First-principles data

Calculations on Ba2LaSbO6 [Fm-3m] (at the lattice parameters of Ba2HoSbO6) with DFT-HSE06 yield a lowest zone-center optical phonon frequency (negative if imaginary) of -144.0 cm⁻¹. Calculations on HfTaNb2N4 [P4mm] with DFT-PBEsol yield a lowest zone-center optical phonon frequency (negative if imaginary) of 68.22 cm⁻¹. With DFT-PBEsol, we obtain for V4GaGe [P4/mmm] ((001) biaxial strain, ε = -2%) a lowest zone-center optical phonon frequency (negative if imaginary) of 140.5 cm⁻¹. With DFT-r2SCAN, we obtain for Pb3Sn2SeTe4 [I4mm] a lowest zone-center optical phonon frequency (negative if imaginary) of -41.52 cm⁻¹. Calculations on AlInSbBi [Pmm2] ((010) biaxial strain, ε_∥ = -2.4%, ε_⊥ = 0) with DFT-r2SCAN yield a lowest zone-center optical phonon frequency (negative if imaginary) of 30.00 cm⁻¹. Calculations on Ca2Pt5AuAl4 [Cmmm] (-0.75% axial strain in the [001] direction) with DFT-PBEsol yield a lowest zone-center optical phonon frequency (negative if imaginary) of 29.79 cm⁻¹. Calculations on PbCdSn2Te4 [P2/m] (-2.4% axial strain in the [001] direction) with DFT-PBEsol yield a lowest zone-center optical phonon frequency (negative if imaginary) of 24.95 cm⁻¹. Calculations on Sb2SiO5 [Cmc21] with DFT-r2SCAN (remark: doubtful: it relaxed to a cell whose proportions differ from the given one's by over 8%) yield a lowest zone-center optical phonon frequency (negative if imaginary) of 54.51 cm⁻¹, a mean high-frequency relative permittivity of 4.266 and a static refractive index n(0) averaged over directions of 2.066. With DFT-PBEsol, we obtain for SrTaN2 [R-3m] a lowest zone-center optical phonon frequency (negative if imaginary) of 110.5 cm⁻¹. With PET-MAD-S 1.6 (machine-learned potential), we obtain for HfTiAu2 [P4mm] a lowest zone-center optical phonon frequency (negative if imaginary) of 97.07 cm⁻¹. Calculations on AuZn3 [Pm-3m] (on the lattice of AuNi3) with PET-OMat-S (machine-learned potential) yield a lowest zone-center optical phonon frequency (negative if imaginary) of 123.7 cm⁻¹. Calculations on ZrAgGa2 [P4/mmm] (at 1.5 GPa) with DFT-PBEsol yield a lowest zone-center optical phonon frequency (negative if imaginary) of 97.70 cm⁻¹.